Relaxed structures from a DFT study of a free-standing (011) film of 5 cation layers cut from polar orthorhombic (Pmn21) HfO2; indexed on a 3.4 × 5.1 × 3.8 Å cell, with 1 × (OH⁻ added on the positive face and H⁺ added on the negative face) per 43 Å² cell, faces named by its polarization as cut

They can include metastable forms, forms that only their symmetry keeps from distorting, and reference structures, such as a clean host or a free molecule. Many lattices were held, and may come from another functional. Learned potentials proposed many of the starting structures, and made any amorphous part.

A film (2 H, 20 Hf and 41 O atoms), relaxed in r2SCAN+rVV10:
63
Lattice="6.8114 0 0 3.4057 6.3776 0 0 0 30.2" pbc="T T F"
H 8.654 4.432 7.002
O 8.585 4.153 7.92
O 5.049 4.204 8.086
O 6.785 0.166 8.288
O 3.413 0.273 8.273
O 6.846 2.496 8.971
Hf 6.721 4.602 9.047
Hf 5.148 1.163 9.11
Hf 1.696 1.278 9.144
Hf 3.47 4.647 9.173
O 3.476 2.475 9.52
O 8.485 5.669 10.022
O 5.025 5.867 10.087
O 6.533 4.089 11.04
O 1.621 1.987 11.109
O 5.328 1.562 11.183
O 3.399 4.344 11.341
Hf 3.5 2.288 11.93
O 3.385 0.186 11.983
Hf 5.199 5.321 12.125
Hf 8.632 5.676 12.122
Hf 6.87 2.452 12.303
O 0.24 0.256 12.641
O 5.072 3.414 13.025
O 8.116 3.966 13.111
O 2.921 1.949 13.879
O 5.064 0.155 14.058
O 5.439 5.747 14.258
O 6.8 2.259 14.433
O 3.385 4.472 14.828
Hf 0.165 0.175 14.914
Hf 1.825 3.25 15.077
Hf 5.285 3.669 15.124
Hf 3.54 0.421 15.315
O 7.15 4.612 15.699
O 1.661 1.327 16.03
O 4.53 2.079 16.129
O 9.404 6.256 16.663
O 5.037 4.642 16.962
O 2.121 3.663 17.287
O 3.394 0.282 17.523
O 6.74 2.578 17.796
Hf 7.009 4.596 17.83
Hf 5.356 1.169 18.088
Hf 1.894 1.694 18.093
Hf 3.633 4.709 18.352
O 0.591 0.286 18.774
O 3.808 2.51 18.829
O 8.469 5.537 19.082
O 5.711 4.647 19.458
O 1.616 2.428 20.063
O 5.558 1.493 20.346
O 3.44 4.495 20.609
Hf 3.676 2.418 20.921
Hf 8.773 5.88 21.037
O 3.384 0.416 21.21
Hf 5.414 5.235 21.299
Hf 7.137 2.37 21.531
O 7.438 4.479 21.789
O 0.374 0.27 21.968
O 5.224 3.295 22.074
O 2.229 2.436 22.603
H 2.301 3.187 23.198
